Task: estimate the r2SCAN+rVV10 result for a C atom (in CH5AlN; bonded to 3 H and Al) of the adsorbed product of the step O-AlMe2* + NH3 → O-AlMe(NH2)* + CH4 (earlier: AlMe3 monomer binds at O-H and loses Me as CH4) on (101) surface of α-cristobalite SiO2 with a single-silanol density of 4.9 nm⁻² (adsorbate coverage of 0.61 per nm²) (remark: the product may have lower forms).
Answer: d_min(C–H) 1.09 angstrom, largest bonded C–H distance 1.10 angstrom, r(C-Al) 1.94 angstrom and vertical distance above the highest heavy atom of the adsorbate-free surface 2.2 angstrom

Task: estimate the transition-state theory on HSE06-D3(BJ)//r2SCAN+rVV10 with a ωB97M-V cluster correction result for the reaction SiCl4(g) → SiCl3* + Cl* (dissociative adsorption) at the two atoms of one dimer (bare Si and bare Si) on otherwise chlorine-terminated Si(001)-2×1 surface (slab area 2.36 nm² per cell) (remark: r2SCAN+rVV10 missed its lab check on barriers).
Answer: log10 surface reaction rate constant (s⁻¹, from the adsorbed state, 800 °C) 8.7 and log10 surface reaction rate constant (s⁻¹, from the adsorbed state, 1000 °C) 9.2